DFT results

Crystal	System	Method	Remark	Thermodynamically stable charge state with E_F at the valence band maximum of amorphous HfO2 [e]	Stable charge state at the CBM of amorphous HfO2 [e]
near-interfacial V_O in an amorphous HfO2/SiO2 bilayer, both layers amorphous	5.5 Å from interface 1 on the amorphous HfO2 side	DFT (r2SCAN)	one site in one model; shallow levels aren't counted; a lower structure may be missing	2	0.00